First-principles data

r2SCAN on HSE06 geometries gives Ba on Hf's site next to interstitial Cu in monoclinic HfO2 (space group P21/c) (charge 0, spin 1/2, about C1 symmetry, nucleus: O with 1 Cu at 1.93 Å and 3 Hf at 2.11 to 2.22 Å, 1.93 Å from the atom with the most spin) a ¹⁷O C_Q of -3.39 MHz and a spin density integrated over the atom's Voronoi cell of 0.106 electrons. r2SCAN on HSE06 geometries gives the S–vacancy complex (S_O–Vac_Si) in low quartz (SiO2) (charge -1, spin 1/2, about C1 symmetry, nucleus: O with 2 Si at 1.61 to 1.65 Å, 4.6 Å from the atom with the most spin) (remark: this charge is never the stable one) a ¹⁷O C_Q of -5.10 MHz and a spin density integrated over the atom's Voronoi cell of 0.013 electrons. DD-PBE0 on HSE06 geometries predicts that the F–Fe complex (F_O–Fe_Ga) in beta-Ga2O3 (charge 0, spin 2, on the O site with 3 Ga at a mean 1.91 Å and the Ga site with 6 O at a mean 2.00 Å, about C1 symmetry, nucleus: O with 3 Ga at 1.86 to 2.01 Å and 1 Fe at 2.19 Å, 2.19 Å from the atom with the most spin, mean of 2 alike) (remark: the sign means little, as η is near 1) has a ¹⁷O C_Q of -3.12 MHz. HSE06 predicts that a Sc-on-Hf substitution (Sc_Hf) in hafnium zirconium oxide HfZrO4 (space group Pc) (polar orthorhombic phase, Hf and Zr in alternate (001) planes, charge 0, spin 1/2, about C1 symmetry, nucleus: O with 1 Hf at 2.02 Å, 1 Zr at 2.12 Å and 1 Sc at 2.16 Å, 2.69 Å from the atom with the most spin) (remark: a lower, rearranged state exists; the sign means little, as η is near 1) has a ¹⁷O C_Q of -0.86 MHz and an asymmetry parameter of the electric-field-gradient (EFG) tensor of 0.99.